Computed values

GFN1-xTB (tight binding) run on monoclinic In₂Ga₃AlN₆ (Cm), +2.4% equibiaxial strain in (100) finished: cell volume per atom = 14.4 Å³ per atom
DFT (PBEsol) run on orthorhombic W₃Nb₅ (Cmm2) finished: electronic DOS in a window of about ±0.2 eV centered on the Fermi energy = 0.865 states/eV per atom
DFT (PBEsol) run on orthorhombic WTiSi₂ (Pmc2₁), uniaxially strained by -1% along [001] finished: lattice constant a = 3.946 Å, b = 4.822 Å, lattice constant c = 5.932 Å, ρ = 8.470 g/cm3, avg. NN distance r_NN = 2.490 Å, minimum first-shell distance around W = 2.506 Å
DFT (PBEsol) run on In6P5As (C222), +2% biaxial strain in the (001) plane finished: lattice constant a = 6.028 Å, b = 18.07 Å, lattice constant c = 5.775 Å, ρ = 4.849 g/cm3, avg. NN distance r_NN = 2.567 Å, minimum first-shell distance around In = 2.560 Å
PBE+D3 run on Ga3AlAs3Sb (P3m1), -1.2% biaxial strain in the (10-10) plane finished: calculated energy gap = 0.00 eV
HSE06 hybrid DFT run on trigonal MoSn₄S₁₀ (P-3m1) finished: calculated energy gap = 0.00 eV
GW (G0W0 from PBEsol) run on trigonal Sc₂AlN₃ (P-3m1) finished: calculated min. direct gap = 3.012 eV
DFT (PBEsol) run on Ge3Si3N8 (Pm), +2.25% biaxial strain in the (001) plane finished: largest Ge–ligand distance in the first coordination shell = 1.867 Å, relative change in the (001) interplanar spacing = -1.745 %